Computed values

Within GGA-PBEsol, Mg$_{4}$MnSTe$_{4}$ (space group #82) is found to have a formation energy of -0.75 eV/atom.

chalcopyrite CdSnP2 (space group I-42d) (-1% biaxial strain in the (100) plane) was studied in B3PW91, where its computed E$_{g}$^dir equals 1.497 eV. Experimentally, unstrained CdSnP2 (chalcopyrite, I-42d) has a band gap of 1.17 eV.